{"formula": "V_O + 2 H near the a-Al₂O₃/a-InGa₃Zn₂O₈ interface", "case": "distance from interface 1 into the amorphous Al₂O₃: 5.2 Å", "xc": "HISS", "remark": "one site in one model; a metastable level in HSE06; the same calculation in HSE06 missed its lab check", "thermodynamic transition level ε(+1/0) relative to the valence band maximum of amorphous InGa₃Zn₂O₈ [eV]": 2.65}